Calculations on Pt(cyclo[CCHCHCHCH]) adsorbed on Si-terminated PtSi(011) (axes b < a < c) with rev-vdW-DF2 yield a shortest bond from adsorbate Pt to surface Si of 2.32 Å, a shortest bond from adsorbate Pt to surface Pt of 2.77 Å, a shortest bond from adsorbate C to surface Si of 1.89 Å, a longest C-C bond length within the adsorbate of 1.54 Å and a longest Pt-C bond length within the adsorbate of 2.36 Å.